Calculated properties

ωB97M-V//ωB97X-D3(BJ) run on unimolecular decomposition MoCl2Br2⁻ → Br + MoCl2Br⁻ in vacuum (remark: not checked against measurements) finished: ΔE_diss(0 K) = 3.02 eV
ωB97M-V//ωB97X-D3(BJ) run on gas-phase dissociation TiCpF⁺ → TiF + Cp⁺ (remark: not checked against measurements; unsure, as CCSD(T) disagrees) finished: ΔE_diss(0 K) = 6.29 eV
ωB97M-V//ωB97X-D3(BJ) run on gas-phase dissociation Nb(O)Me2⁻ → NbMe2 + O⁻ (remark: not checked against measurements; a ground state's spin is unsure) finished: ΔE_diss(0 K) = 7.23 eV
ωB97M-V//ωB97X-D3(BJ) run on gas-phase dissociation AuMe(CNMe)⁻ → AuMe⁻ + CNMe, CNMe: methyl isocyanide (remark: not checked against measurements) finished: ΔE_diss(0 K) = 1.30 eV
ωB97M-V//ωB97X-D3(BJ) run on the gas-phase dissociation Ir(CO)(NO)⁺ → Ir(NO) + CO⁺ (remark: not checked against measurements; unsure, as CCSD(T) disagrees; the double hybrid and the other functionals disagree) finished: ΔE_diss(0 K) = 8.17 eV
ωB97M-V//ωB97X-D3(BJ) run on gas-phase dissociation ZnMe2(OMe2)⁺ → ZnMe2 + Me2O⁺ (remark: not checked against measurements) finished: ΔE_diss(0 K) = 2.02 eV
ωB97M-V//ωB97X-D3(BJ) run on gas-phase dissociation WOCl4(PMe3)⁺ (in loosely held pieces) → WOCl4⁺ + PMe3 (remark: not checked against measurements) finished: ΔE_diss(0 K) = 3.01 eV
ωB97M-V//ωB97X-D3(BJ) run on reaction CHFClBr⁺(g) → CHFBr(g) + Cl⁺(g) (remark: not checked against measurements) finished: ΔE_diss(0 K) = 5.78 eV
ωB97M-V//ωB97X-D3(BJ) run on cleavage of an isolated Au(CO)⁺ ion into CO⁺ and a neutral gold atom (remark: not checked against measurements) finished: ΔE_diss(0 K) = 7.33 eV
ωB97M-V//ωB97X-D3(BJ) run on gas-phase dissociation SiF(NMe2)2⁻ → SiF(NMe2) + NMe2⁻ (remark: not checked against measurements) finished: ΔE_diss(0 K) = 2.69 eV
ωB97M-V//ωB97X-D3(BJ) run on gas-phase dissociation Rh(allyl)⁺ → Rh⁺ + allyl (remark: not checked against measurements; unsure, as CCSD(T) disagrees; an atom's spin-orbit lowering may be too small) finished: ΔE_diss(0 K) = 3.33 eV
ωB97M-V//ωB97X-D3(BJ) run on unimolecular decomposition SiH3I⁻ → H + SiH2I⁻ in vacuum (remark: not checked against measurements) finished: ΔE_diss(0 K) = 1.90 eV